DFT results

| compound | space group | method | interband ε_2 at 0.5 eV | interband ε_2 at 0.75 eV | interband ε_2 at 1 eV | interband ε_2 at 1.25 eV | interband ε_2 at 1.5 eV | interband ε_2 at 2 eV |
|---|---|---|---|---|---|---|---|---|
| Rh5Ga2Si | Pbam | DFT (r2SCAN) | 54 | 62 | 48 | 36 | 34 | 31 |